r2SCAN+SOC gives the (001) surface plane of intermetallic LaIn3Bi2 (C2/c, monoclinic) (t_film = 9.2 Å) (remark: doubtful: it includes the strain energy of another functional's geometry) a surface energy of 0.28 J/m2. DFT (PBEsol) predicts that the (110) surface plane of cesium potassium chromium bromide (Cs2KCrBr6) (Fm-3m, cubic) (t_film = 7.9 Å) has a surface energy of 0.14 J/m2. DFT (PBEsol) predicts that the (100) surface plane of intermetallic MgLaPd2Al (P4/nmm, tetragonal) (t_film = 10.7 Å) has a surface energy of 1.12 J/m2. hybrid DFT (HSE06) gives the (11-20) surface plane of intermetallic FePtPdNi (R3m, rhombohedral) (t_film = 5.3 Å) (remark: doubtful: it includes the strain energy of another functional's geometry) a surface energy of 1.62 J/m2. PET-OMat-S (machine-learned potential) predicts that the (110) surface plane of titanium molybdenum antimonide (Ti2MoSb) (P4/mmm, tetragonal) (t_film = 12.0 Å) has a surface energy of 1.21 J/m2. hybrid DFT (HSE06) predicts that the (11-20) surface plane of lanthanum iridium arsenide (LaIrAs2) (R-3m, rhombohedral) (t_film = 10.2 Å) (remark: doubtful: it includes the strain energy of another functional's geometry) has a surface energy of 1.25 J/m2. HISS gives the (100) surface plane of CoSb2-type RhP2 (t_film = 5.3 Å) (remark: doubtful: it includes the strain energy of another functional's geometry) a surface energy of 1.48 J/m2. DFT (r2SCAN) predicts that the (010) surface plane of intermetallic CaY3Bi4 (P2/c, monoclinic) (t_film = 8.8 Å) has a surface energy of 0.76 J/m2. mBEEF predicts that the (100) surface plane of scandium bismuth oxide (Sc2BiO) (P4/nmm, tetragonal) (t_film = 10.5 Å) (remark: doubtful: it includes the strain energy of another functional's geometry) has a surface energy of 0.93 J/m2. hybrid DFT (HSE06) predicts that the (101) surface plane of intermetallic Mo5Ir4Ni (P4/mmm, tetragonal) (t_film = 10.8 Å) (remark: doubtful: it includes the strain energy of another functional's geometry) has a surface energy of 3.23 J/m2. PET-OMat-S (machine-learned potential) predicts that the (11-20) surface plane of intermetallic CoNiCu4 (P3m1, trigonal) (t_film = 3.7 Å) has a surface energy of 1.96 J/m2. N12-SX predicts that the (100) surface plane of intermetallic Y2Pd2Au (P4/mbm, tetragonal) (t_film = 7.4 Å) (remark: doubtful: it includes the strain energy of another functional's geometry) has a surface energy of 1.38 J/m2.